First-principles data

Task: estimate the r²SCAN result for a neutral B interstitial in Fe2Pt3Ni3 in Pmmm (32-atom cell).
Answer: maximum host-atom displacement 0.179 angstrom

Task: estimate the GGA-PBEsol result for a neutral Sr vacancy (12-fold site) in Sr3Pd4Sb4 in Immm (33-atom cell).
Answer: DOS near EF (about ±0.4 eV) 0.506 states/eV per atom

Task: estimate the MACE-MPA-0 (machine-learned potential) result for a neutral Ta-on-V antisite in TaV2Mn3 in P4/mmm (24-atom cell, from the pure elements).
Answer: E_form 0.13 eV

Task: estimate the optB88-vdW result for the (0001) surface of MgGa2 in P63/mmc (6.8 Å film) (remark: doubtful: the cells may differ in a second way, such as a distortion that only some of them made, so their differences needn't come from the stated change).
Answer: DOS near EF (about ±0.2 eV) 0.370 states/eV per atom

Q: What does r²SCAN+rVV10 give for Sr4SnSiO8 in F222 (remark: doubtful: it includes the strain energy of another functional's geometry)?
A: The mixing energy relative to Sr2SiO4 and Sr2SnO4 in the Fddd structure is 24.53 meV/atom.

Q: What does LDA give for a neutral O vacancy (next to 2 In, 1 Mg and 1 Zn) in MgZnIn4O8 in R3m (28-atom cell, from the pure elements) (remark: doubtful: it includes the strain energy of another functional's geometry)?
A: The E_form is 4.43 eV.

Q: What does HSE06+D3 give for Hf3S2Se2Te2 in C2?
A: The unit-cell parameter a is 6.522 angstrom, the lattice constant b is 11.29 angstrom, the c lattice constant is 6.616 angstrom, the D_calc is 6.919 g/cc, the ⟨dNN⟩ is 2.628 angstrom and the lattice parameter β (conventional cell) is 93.37 °.

Task: estimate the PET-MAD-S 1.6 (machine-learned potential) result for silicon at the carbon position in Al2 C1 Ta3 in P4132 (1/4 substitution).
Answer: substitutional energy 2.83 eV

Q: What does HSE06 give for CaCuSn in P31m?
A: The DOS near EF (about ±0.4 eV) is 0.383 states/eV per atom.

Task: estimate the GGA-PBEsol result for Nb3 Ti4 in P21/m.
Answer: DOS near EF (about ±0.4 eV) 1.591 states/eV per atom

Task: estimate the HSE12s result for the (001) surface of GeTe2 in C2/c (20.1 Å film) (remark: doubtful: this k-mesh is coarse for a metal).
Answer: electron affinity (EA) 4.94 eV

Task: estimate the GGA-PBEsol result for the (100) surface of CaCo2B2N in I4/mmm (6.9 Å film).
Answer: net magnetization 0.07 μB per atom

Q: What does r²SCAN give for In1 La4 Zn2 in R-3m?
A: The heat of formation is -0.31 eV per atom.

Q: What does AM05 give for Al3 Cu3 Se8 Si1 in P-4 (remark: doubtful: it includes the strain energy of another functional's geometry)?
A: The heat of formation is -0.55 eV per atom.

Task: estimate the r²SCAN+SOC result for a (010)-oriented surface of Ga5 Rh6 Sc1 in Cmmm (6.4-Å-thick slab).
Answer: work function φ 4.81 eV

Task: estimate the r²SCAN result for the neutral carbon vacancy (next to 1 Ge and 3 Sn) in C2 Ge3 Sn1 in P3m1 (supercell of 24 atoms).
Answer: mean outward displacement of first-shell atoms from the defect site -0.282 angstrom and maximum host-atom displacement 1.074 angstrom

Task: estimate the GGA-PBEsol result for Al3 Hf2 Ni1 Pt2 Ti1 in Amm2.
Answer: polycrystalline transverse sound velocity 2.636 km/s and Debye temperature from elastic constants 347.8 K

Q: What does GGA-PBEsol give for C1 Cr2 Mo2 N3 in P3m1?
A: The heat of formation is -0.53 eV per atom.

Task: estimate the rev-vdW-DF2 result for Al1 Ca2 O6 Ta1 in P21/c (remark: doubtful: it includes the strain energy of another functional's geometry).
Answer: heat of formation -3.34 eV per atom

Q: What does r²SCAN give for the (010) surface of CdPbAsP in Cc (12.9 Å film)?
A: The surface energy per unit area is 0.53 J/m2.

Task: estimate the MS-B86bl result for a (110)-oriented surface of Mo1 Pt3 in Pmmm (6.8-Å-thick slab) (remark: doubtful: it includes the strain energy of another functional's geometry).
Answer: surface energy per unit area 1.99 J/m2

Q: What does OFR2 give for a neutral zinc-on-mercury antisite defect in Hg1 S3 Se1 Zn3 in R3m (supercell of 32 atoms)?
A: The computed maximum bandgap in the neighbourhood of the Fermi energy is 1.010 eV and the computed highest occupied to lowest unoccupied eigenvalue gap is 1.010 eV.

Task: estimate the r²SCAN result for the (010) surface of TiIrGe in Pnma (5.9 Å film).
Answer: DOS near EF (about ±0.2 eV) 0.624 states/eV per atom

Task: estimate the GGA-PBEsol result for Al2 As1 Ga4 P4 Sb1 in Cmmm.
Answer: V/N 17.9 Å³ per atom

Q: What does r²SCAN give for titanium at the chromium position (site 2 of 2) in chrome carbide (Cr3C2) in Cmcm (1/18 substitution)?
A: The unit-cell parameter a is 2.826 angstrom, the lattice constant b is 9.229 angstrom, the c lattice constant is 6.853 angstrom, the avg. dopant–NN distance (4 neighbors) is 2.126 angstrom and the change in average atomic volume is 1.396 %.

Task: estimate the r²SCAN result for a (010)-oriented surface of P2 Pd8 Zn3 in Cmmm (12.7-Å-thick slab).
Answer: work function φ 5.14 eV

Task: estimate the LDA result for the neutral lead vacancy (site 1 of 4) in Pb6 Se1 Te5 in Pmmm (relative to the pure elements, supercell of 24 atoms) (remark: doubtful: it includes the strain energy of another functional's geometry).
Answer: E_form 2.47 eV

Q: What does HSE06 give for a (100)-oriented surface of Nb1 O4 V1 in Cmm2 (9.9-Å-thick slab) (remark: doubtful: it includes the strain energy of another functional's geometry)?
A: The surface energy per unit area is 1.13 J/m2.

Q: What does GGA-PBEsol give for Pb substituting for Ga in GaAl3Sb4 in Pm (1 in 4)?
A: The substitutional energy is 1.07 eV.

Q: What does AM05 give for tellurium at the antimony position (site 5 of 7) in Ga5 In2 Sb7 in P1 (1/14 substitution)?
A: The computed highest occupied to lowest unoccupied eigenvalue gap is 0.000 eV.

Q: What does r²SCAN give for a (110)-oriented surface of Cd1 Hg2 Te3 in F222 (7.5-Å-thick slab)?
A: The DOS near EF (about ±0.2 eV) is 0.155 states/eV per atom.

Q: What does HSE06 give for the (010) surface of Rb2NaMnO4 in P21/m (5.9 Å film)?
A: The maximum site-projected spin moment is 1.636 μ_B.